gaseous TeS2, name: tellurium disulfide / binary-encounter-Bethe (BEB) theory on Hartree-Fock orbitals with an ωB97M-V threshold (remark: not checked against measurements) / peak total electron-impact ionization cross section 11.9 Å² / electron energy at the peak of the ionization cross section 58 eV
gaseous Zn(NMe2), name: (dimethylamido)zinc / binary-encounter-Bethe (BEB) theory on Hartree-Fock orbitals with an ωB97M-V threshold (remark: not checked against measurements) / peak total electron-impact ionization cross section 11.1 Å² / electron energy at the peak of the ionization cross section 75 eV
gaseous PdOBr, name: bromooxopalladium / binary-encounter-Bethe (BEB) theory on Hartree-Fock orbitals with an ωB97M-V threshold (remark: not checked against measurements; its ionization threshold is unsure; Hartree-Fock's electronic state may differ from DFT's) / peak total electron-impact ionization cross section 10.1 Å² / electron energy at the peak of the ionization cross section 74 eV
gaseous ZnCl2, name: zinc dichloride / binary-encounter-Bethe (BEB) theory on Hartree-Fock orbitals with an ωB97M-V threshold (remark: not checked against measurements) / peak total electron-impact ionization cross section 8.82 Å² / electron energy at the peak of the ionization cross section 74 eV
gaseous NOI, name: iodooxonitrogen / binary-encounter-Bethe (BEB) theory on Hartree-Fock orbitals with an ωB97M-V threshold (remark: not checked against measurements) / peak total electron-impact ionization cross section 8.02 Å² / electron energy at the peak of the ionization cross section 66 eV
gaseous SiH2FI, name: fluoroiodosilane / binary-encounter-Bethe (BEB) theory on Hartree-Fock orbitals with an ωB97M-V threshold (remark: not checked against measurements) / peak total electron-impact ionization cross section 9.19 Å² / electron energy at the peak of the ionization cross section 65 eV
gaseous GaF3(NCMe), name: (acetonitrile)trifluorogallium / binary-encounter-Bethe (BEB) theory on Hartree-Fock orbitals with an ωB97M-V threshold (remark: not checked against measurements; its ionization threshold is unsure) / peak total electron-impact ionization cross section 10.8 Å² / electron energy at the peak of the ionization cross section 105 eV
gaseous VH2, name: vanadium dihydride / binary-encounter-Bethe (BEB) theory on Hartree-Fock orbitals with an ωB97M-V threshold (remark: not checked against measurements; its ionization threshold is unsure; Hartree-Fock's electronic state may differ from DFT's) / peak total electron-impact ionization cross section 5.73 Å² / electron energy at the peak of the ionization cross section 55 eV
gaseous Mo(NtBu)2(OH)2, name: bis(tert-butylimido)dihydroxomolybdenum / binary-encounter-Bethe (BEB) theory on Hartree-Fock orbitals with an ωB97M-V threshold (remark: not checked against measurements; Hartree-Fock's electronic state may differ from DFT's) / peak total electron-impact ionization cross section 31.6 Å² / electron energy at the peak of the ionization cross section 80 eV
gaseous SiMe2Et, name: ethyldimethylsilicon / binary-encounter-Bethe (BEB) theory on Hartree-Fock orbitals with an ωB97M-V threshold (remark: not checked against measurements) / peak total electron-impact ionization cross section 15.1 Å² / electron energy at the peak of the ionization cross section 69 eV
gaseous SOI2, name: diiodooxosulfur / binary-encounter-Bethe (BEB) theory on Hartree-Fock orbitals with an ωB97M-V threshold (remark: not checked against measurements) / peak total electron-impact ionization cross section 14.1 Å² / electron energy at the peak of the ionization cross section 62 eV
gaseous Se(OH)(OMe), name: hydroxo(methoxo)selenium / binary-encounter-Bethe (BEB) theory on Hartree-Fock orbitals with an ωB97M-V threshold (remark: not checked against measurements) / peak total electron-impact ionization cross section 9.63 Å² / electron energy at the peak of the ionization cross section 80 eV
gaseous RhMe(CO), name: carbonyl(methyl)rhodium / binary-encounter-Bethe (BEB) theory on Hartree-Fock orbitals with an ωB97M-V threshold (remark: not checked against measurements; Hartree-Fock's electronic state may differ from DFT's) / peak total electron-impact ionization cross section 11.9 Å² / electron energy at the peak of the ionization cross section 80 eV
gaseous AlMe3(PH3), name: trimethyl(phosphine)aluminium / binary-encounter-Bethe (BEB) theory on Hartree-Fock orbitals with an ωB97M-V threshold (remark: not checked against measurements) / peak total electron-impact ionization cross section 17.5 Å² / electron energy at the peak of the ionization cross section 66 eV
gaseous HfCl(OMe)2, name: chlorodimethoxohafnium / binary-encounter-Bethe (BEB) theory on Hartree-Fock orbitals with an ωB97M-V threshold (remark: not checked against measurements; Hartree-Fock's electronic state may differ from DFT's) / peak total electron-impact ionization cross section 15.7 Å² / electron energy at the peak of the ionization cross section 78 eV
gaseous RuMeCl, name: chloro(methyl)ruthenium / binary-encounter-Bethe (BEB) theory on Hartree-Fock orbitals with an ωB97M-V threshold (remark: not checked against measurements; Hartree-Fock's electronic state may differ from DFT's; a ground state's spin is unsure) / peak total electron-impact ionization cross section 11.0 Å² / electron energy at the peak of the ionization cross section 73 eV
gaseous SnCl4(PH3), name: tetrachloro(phosphine)tin / binary-encounter-Bethe (BEB) theory on Hartree-Fock orbitals with an ωB97M-V threshold (remark: not checked against measurements) / peak total electron-impact ionization cross section 19.6 Å² / electron energy at the peak of the ionization cross section 68 eV
gaseous SiH3Br, name: bromosilane / binary-encounter-Bethe (BEB) theory on Hartree-Fock orbitals with an ωB97M-V threshold (remark: not checked against measurements) / peak total electron-impact ionization cross section 8.43 Å² / electron energy at the peak of the ionization cross section 61 eV
gaseous GaCl2(NH2), name: amidodichlorogallium / binary-encounter-Bethe (BEB) theory on Hartree-Fock orbitals with an ωB97M-V threshold (remark: not checked against measurements) / peak total electron-impact ionization cross section 11.0 Å² / electron energy at the peak of the ionization cross section 76 eV
gaseous GeH3I, name: iodogermane / binary-encounter-Bethe (BEB) theory on Hartree-Fock orbitals with an ωB97M-V threshold (remark: not checked against measurements) / peak total electron-impact ionization cross section 10.3 Å² / electron energy at the peak of the ionization cross section 54 eV
gaseous GaMe(OtBu), name: (tert-butoxo)(methyl)gallium / binary-encounter-Bethe (BEB) theory on Hartree-Fock orbitals with an ωB97M-V threshold (remark: not checked against measurements) / peak total electron-impact ionization cross section 17.9 Å² / electron energy at the peak of the ionization cross section 78 eV
gaseous CrOCl3, name: trichlorooxochromium / binary-encounter-Bethe (BEB) theory on Hartree-Fock orbitals with an ωB97M-V threshold (remark: not checked against measurements; its ionization threshold is unsure; Hartree-Fock's electronic state may differ from DFT's) / peak total electron-impact ionization cross section 12.4 Å² / electron energy at the peak of the ionization cross section 79 eV
gaseous Si(O)HMe, name: hydrido(methyl)oxosilicon / binary-encounter-Bethe (BEB) theory on Hartree-Fock orbitals with an ωB97M-V threshold (remark: not checked against measurements) / peak total electron-impact ionization cross section 7.56 Å² / electron energy at the peak of the ionization cross section 78 eV
gaseous GaH(AsH3), name: (arsine)hydridogallium / binary-encounter-Bethe (BEB) theory on Hartree-Fock orbitals with an ωB97M-V threshold (remark: not checked against measurements) / peak total electron-impact ionization cross section 9.51 Å² / electron energy at the peak of the ionization cross section 57 eV
gaseous AlCpH2, name: (cyclopentadienyl)dihydridoaluminium / binary-encounter-Bethe (BEB) theory on Hartree-Fock orbitals with an ωB97M-V threshold (remark: not checked against measurements) / peak total electron-impact ionization cross section 14.3 Å² / electron energy at the peak of the ionization cross section 68 eV
gaseous Ge(NH2), name: amidogermanium / binary-encounter-Bethe (BEB) theory on Hartree-Fock orbitals with an ωB97M-V threshold (remark: not checked against measurements) / peak total electron-impact ionization cross section 6.79 Å² / electron energy at the peak of the ionization cross section 57 eV
gaseous SnCl3(dmae), name: trichloro(2-dimethylaminoethoxo)tin / binary-encounter-Bethe (BEB) theory on Hartree-Fock orbitals with an ωB97M-V threshold (remark: not checked against measurements) / peak total electron-impact ionization cross section 25.0 Å² / electron energy at the peak of the ionization cross section 76 eV
gaseous POBr, name: bromooxophosphorus / binary-encounter-Bethe (BEB) theory on Hartree-Fock orbitals with an ωB97M-V threshold (remark: not checked against measurements) / peak total electron-impact ionization cross section 7.85 Å² / electron energy at the peak of the ionization cross section 72 eV
gaseous SiMe3(acac), name: (acetylacetonato)trimethylsilane / binary-encounter-Bethe (BEB) theory on Hartree-Fock orbitals with an ωB97M-V threshold (remark: not checked against measurements) / peak total electron-impact ionization cross section 24.7 Å² / electron energy at the peak of the ionization cross section 80 eV
gaseous Pd(allyl)(NH2), name: (allyl)(amido)palladium / binary-encounter-Bethe (BEB) theory on Hartree-Fock orbitals with an ωB97M-V threshold (remark: not checked against measurements; Hartree-Fock's electronic state may differ from DFT's) / peak total electron-impact ionization cross section 15.2 Å² / electron energy at the peak of the ionization cross section 79 eV
gaseous NO2, name: nitrogen dioxide / binary-encounter-Bethe (BEB) theory on Hartree-Fock orbitals with an ωB97M-V threshold (remark: not checked against measurements) / peak total electron-impact ionization cross section 3.96 Å² / electron energy at the peak of the ionization cross section 106 eV
gaseous AlF3(CO), name: carbonyltrifluoroaluminium / binary-encounter-Bethe (BEB) theory on Hartree-Fock orbitals with an ωB97M-V threshold (remark: not checked against measurements; its ionization threshold is unsure) / peak total electron-impact ionization cross section 7.18 Å² / electron energy at the peak of the ionization cross section 114 eV